Computed values

r2SCAN+rVV10 run on bare monoclinic HfO2(001), surface Hf atom (bonded to 5 O and H, and to C of the adsorbate; 0.8 Å below the adsorbate-free surface's top heavy atom) beside intact adsorbed GaMe3, coverage 0.95 per nm² (remark: the surface is metastable, as it has a lower form) finished: shortest Hf-O bond distance = 1.98 Å, d_max(Hf–O) = 2.36 Å, bonded Hf–H distance = 2.36 Å, hafnium–carbon bond distance to the adsorbate = 2.50 Å